Ruddlesden–Popper Sr3Ti2O7 (I4/mmm); DFT-PBE; unit-cell parameter a 3.938 angstrom; lattice parameter c 20.50 angstrom; volumetric mass density 4.916 g/cm^3; mean nearest-neighbour distance 2.128 angstrom; min. Sr–1NN distance 2.502 angstrom; longest Sr bond length in the first coordination shell 2.791 angstrom [measured: a = 3.9, c = 20.4 Å (Ruddlesden-Popper)]